YPdGa(101) (Pnma, orthorhombic), YPd-terminated, with Y beneath by r²SCAN → surface energy 1.16 J/m2
pyrite iron disulphide(110), S-terminated, with Fe2S2 beneath by r²SCAN → outer atoms move out from slab middle (S) -0.12 Å
ScPtZn2 (Pmmn), (001) surface, ending in 2 Zn over Pt by r²SCAN → surface energy 1.39 J/m2
KNaSmTaO5 (P4/nmm, tetragonal), H at an interstitial site (H_i) by r2SCAN with HSE06 band edges (remark: 4f levels left out) → transition level above valence band (+1/-1) 3.22 eV, transition level below conduction band (+1/-1) 1.85 eV
K2HfH6 (P-62m, hexagonal), K-site Tb (Tb_K) by HSE (remark: 4f levels left out) → transition level above valence band (+2/+1) 3.53 eV, transition level below conduction band (+2/+1) 1.36 eV, transition level above valence band (+1/0) 4.05 eV, transition level below conduction band (+1/0) 0.84 eV, transition level above valence band (0/-1) 4.63 eV, transition level below conduction band (0/-1) 0.25 eV
AgIn0.25Ga0.75Se2 (I-42d), random alloy by HSE → calculated band gap with spin-orbit coupling 1.25 eV, calculated gap bowing 0.12 eV
Y2GeAt2 (R-3m, rhombohedral) by HSE → calculated layer band gap 0.61 eV
Pd0.254Au0.746 (Fm-3m), random alloy by r²SCAN → formation energy -0.07 eV/atom
aluminum nitride, Ti at an interstitial site (Ti_i) by DD-RSH-CAM → transition level above valence band (+4/+3) 1.13 eV, transition level below conduction band (+4/+3) 5.34 eV, transition level above valence band (+3/+2) 2.75 eV, transition level below conduction band (+3/+2) 3.72 eV, transition level above valence band (+2/+1) 4.63 eV, transition level below conduction band (+2/+1) 1.84 eV
C16H12MnN2O4 (P-1), (112) surface, ending in H (out of CH) over O (out of OH2), N, half a plane of C, H, 2 H (out of OH2), C (out of CH) and C by r2SCAN+rVV10 → moment within spheres of topmost atoms (Mn) 4.04 μB
GaPSeS3 (P1), S vacancy, site 1a at 0.36 0.86 0.26 by r2SCAN with HSE06 band edges (remark: further charges may be stable) → transition level above valence band (+2/0) 0.60 eV, transition level below conduction band (+2/0) 2.53 eV, transition level above valence band (0/-1) 2.19 eV, transition level below conduction band (0/-1) 0.95 eV, transition level above valence band (-1/-2) 2.50 eV, transition level below conduction band (-1/-2) 0.63 eV
anduoite (ruthenium diarsenide), (010) surface plane, As-terminated, with Ru beneath by r²SCAN → outer atoms move out from slab middle (As) 0.04 Å
BaCu3O4(001) (Cmmm, orthorhombic), terminated by a half-occupied layer of Ba, with Cu3O4 beneath, from the bulk band edges by r²SCAN → electron affinity 1.46 eV
HgCd3Se4 (Pmn2_1, orthorhombic), Se on the Hg site (Se_Hg) by DD-RSH-CAM → transition level above valence band (+2/+1) 0.32 eV, transition level below conduction band (+2/+1) 1.25 eV, transition level above valence band (+1/0) 0.53 eV, transition level below conduction band (+1/0) 1.03 eV
FeSi-type RuSi (P213), P on Si's site, in the growth that favours it most by r2SCAN with HSE06 band edges (remark: further charges may be stable) → formation energy with Fermi level at valence band top (charge +1) 0.13 eV
Sc2O2S (P63/mmc), neutral Sc vacancy, Sc-rich by r²SCAN → formation energy 10.24 eV
La2O2(SO4) (C2/c), (20-1) surface, ending in 2 O over O by r²SCAN → surface energy 0.69 J/m2
defect chalcopyrite zinc gallium selenide, Ga monovacancy (V_Ga), Wyckoff 2b, (x, y, z) = (0, 0, 0.5) by HSE (remark: further charges may be stable) → transition level above valence band (-1/-2) 1.32 eV, transition level below conduction band (-1/-2) 1.19 eV, transition level above valence band (-2/-3) 1.70 eV, transition level below conduction band (-2/-3) 0.82 eV
KScO2 (R-3m, rhombohedral), Sc-site Fe (Fe_Sc) by r2SCAN with HSE06 band edges → unpaired electrons (charge +2) 3, unpaired electrons (charge +1) 4, unpaired electrons (charge 0) 5, unpaired electrons (charge -1) 4, unpaired electrons (charge -2) 3
double perovskite Ba2NiOsO6(111), terminated by a half-occupied layer of Ni, with BaO3 beneath by r²SCAN → tensile surface stress averaged over directions -0.7 N/m
Y4In2O (P2_1/m, monoclinic), neutral O monovacancy (V_O), oxygen chemical potential at its upper limit by r²SCAN → formation energy 6.65 eV
Bi3FeO7(100) (P2_1, monoclinic), terminated by 2 Bi, with O beneath by r2SCAN+U → surface energy 0.76 J/m2
quartz (silicon dioxide) (P3_221, trigonal), Na–Al defect pair (Na_i–Al_Si) by HSE → binding energy (positive if they attract) (Fermi level at the valence band's top) 0.17 eV, binding energy (positive if they attract) (Fermi level at mid-gap) 1.22 eV, binding energy (positive if they attract) (between neutral defects) 7.30 eV
Ruddlesden-Popper Sr2SnO4 (I4/mmm), neutral Sn vacancy, Sn-rich by r²SCAN → unrelaxed formation energy 12.21 eV, change of net moment 2 μB